## TiMoAl2 (space group Pmmm)
DFT-PBE results
density of states within about 0.2 eV of the Fermi energy: 0.569 states/eV per atom
mean Fermi speed: 3.940 10⁵ m/s

## GeHgSTe (space group P4/mmm)
DFT-r2SCAN results
density of states within about 0.2 eV of the Fermi energy: 0.245 states/eV per atom
mean Fermi speed: 7.219 10⁵ m/s

## ZrMoN2 (space group R-3m), at 10 GPa
TPSS results
density of states within about 0.2 eV of the Fermi energy: 0.502 states/eV per atom
mean Fermi speed: 5.002 10⁵ m/s

## HfRuPdSi2 (space group I-4m2), on the lattice of HfRuNiSi2
DFT-PBEsol results
density of states within about 0.2 eV of the Fermi energy: 0.354 states/eV per atom
Drude ħω_p (rms average over x, y and z): 5.353 eV
ab-plane unscreened plasma frequency: 4.588 eV
Drude plasma energy ħω_p along the c axis: 6.624 eV
orientation-averaged ρλ product: 11.59 10⁻¹⁶ Ω m²
resistivity–mean free path product in the basal plane: 14.90 10⁻¹⁶ Ω m²

## YHfFe4 (space group F-43m), nonmagnetic calculation
DFT-r2SCAN results
density of states within about 0.2 eV of the Fermi energy: 1.458 states/eV per atom

## AgTe (space group F-43m)
DFT-r2SCAN results
density of states within about 0.2 eV of the Fermi energy: 0.871 states/eV per atom
mean Fermi speed: 5.598 10⁵ m/s

## MnAuNiIn (space group F-43m)
DFT-PBEsol results
density of states within about 0.2 eV of the Fermi energy: 0.570 states/eV per atom
mean Fermi speed: 5.772 10⁵ m/s
spin polarization near the Fermi level: -29.57 %
maximum local spin moment: 3.687 μ_B

## Pd6SnGeSi (space group P-6)
PBE+SOC results
density of states within about 0.2 eV of the Fermi energy: 0.222 states/eV per atom

## La2CoSiO6 (space group P4/mmm)
DFT-PBEsol results
density of states within about 0.2 eV of the Fermi energy: 0.240 states/eV per atom
spin polarization near the Fermi level: -71.82 %
maximum local spin moment: 1.418 μ_B

## PtFe3 (space group P4/mmm), on the lattice of MnFe3
DFT-PBE results
density of states within about 0.2 eV of the Fermi energy: 1.306 states/eV per atom
mean Fermi speed: 2.431 10⁵ m/s
spin polarization near the Fermi level: -14.44 %
maximum local spin moment: 2.202 μ_B
measured: unstrained PtFe3 (Cu3Au type, Pm-3m): ordered moment = 2.7 μB (for Fe, 4.2 K, atomically ordered)

## Ir3MnN (space group Pm-3m)
DFT-PBE results
remark: not the ground state
density of states within about 0.2 eV of the Fermi energy: 0.853 states/eV per atom
spin polarization near the Fermi level: -6.47 %
maximum local spin moment: 4.103 μ_B

## bcc Ni
DFT-r2SCAN results
density of states within about 0.2 eV of the Fermi energy: 1.675 states/eV per atom
mean Fermi speed: 3.197 10⁵ m/s

## ScBN2 (space group P-6m2)
DFT (LDA) results
density of states within about 0.2 eV of the Fermi energy: 0.460 states/eV per atom
mean Fermi speed: 1.690 10⁵ m/s

## HfZr (space group P-6m2), +1% biaxial strain in the (0001) plane
DFT (LDA) results
density of states within about 0.2 eV of the Fermi energy: 0.897 states/eV per atom
mean Fermi speed: 3.040 10⁵ m/s
energy relative to the unstrained structure: 2.668 meV atom⁻¹
half-trace of the in-plane stress tensor (compression negative): 1.792 GPa

## RbNdTe2 (space group R-3m)
WC results
density of states within about 0.2 eV of the Fermi energy: 3.996 states/eV per atom
mean Fermi speed: 0.263 10⁵ m/s
spin polarization near the Fermi level: 100 %
maximum local spin moment: 3.207 μ_B

## PtAgCuAl (space group Pmmm), at 3 GPa
DFT-PBE results
density of states within about 0.2 eV of the Fermi energy: 0.366 states/eV per atom
mean Fermi speed: 7.093 10⁵ m/s